Simulation summary

Ag2Se (space group Cmcm) | LAK | calculated lowest direct bandgap: 0.998 eV [experiment: Ag2Se (P212121): band gap 0.07 eV (approximate)]
Zn₄S₃Te (space group Amm2, orthorhombic) | PET-MAD-S 1.6 (machine-learned potential) | mean atomic volume: 21.7 A^3/atom
K6Cl5Br (space group P2/m), (110) surface, 3.9 Å film | DFT (PBE) | mean nearest-neighbour distance: 2.911 Å | distance between the top and bottom atomic planes of the slab: 3.262 Å | minimum distance between any two atoms: 2.826 Å
Cu2In2HfSnO8 (space group Imm2) | DFT (PBEsol) | DOS near EF (about ±0.4 eV): 0.281 states/eV per atom | spin polarization P close to the Fermi level: -25.31 % | largest single-site spin moment (m_max): 0.144 Bohr magnetons
K₂MgZnF₆ (space group Fm-3m, cubic), neutral Cu interstitial (Cuᵢ), 30 atoms/cell | revPBE+D3 (remark: doubtful) | net magnetic moment of the simulation cell (spin only): 1 Bohr magnetons | largest single-site spin moment (m_max): 0.369 Bohr magnetons
TaWMo₄P₆ (space group Pmm2, orthorhombic), neutral missing P atom (VP) (site 3 of 4), 24 atoms/cell | DFT (PBEsol) | DOS near EF (about ±0.4 eV): 0.522 states/eV per atom
Al₄P₃Sb (space group R3m, rhombohedral), neutral Al on the P site (AlP) (site 2 of 3), 32 atoms/cell | DFT (PBE) | mean outward relaxation of the nearest neighbours around the defect: 0.106 Å | largest displacement of a host atom: 0.119 Å
NbReSi (space group P31m, trigonal), neutral missing Si atom (VSi) (6-fold site), 27 atoms/cell | optB88-vdW | DOS near EF (about ±0.4 eV): 0.403 states/eV per atom